Simulation summary

## AsB₄P₃ (space group P3m1, no. 156), start: r²SCAN
GW (G₀W₀@r2SCAN) results
computed band gap: 1.82 eV

## O₁₀S₂Sr₆Zr₃ (space group P2₁/c, no. 14)
DD-r2SCANH with spin-orbit coupling results
computed band gap: 4.78 eV

## Cd6Zn(SH)S6Cl (space group Cm)
HSE06 results
computed band gap: 2.47 eV

## Sr3B2N4 (space group Pm-3m)
evGW0 results
computed band gap: 3.94 eV

## Ca6Bi2S3 (space group C2/m)
HSE06 with spin-orbit coupling results
computed band gap: 0.00 eV

## As₂Bi₄S₃ (space group P3̄m1, no. 164)
HSE06 results
computed band gap: 0.91 eV

## Co5Ga (space group P4/mmm)
r2SCAN results
computed band gap: 0.00 eV

## ClCu₂HLa₄PtSi₃ (space group R3m, no. 160)
r2SCAN results
computed band gap: 0.00 eV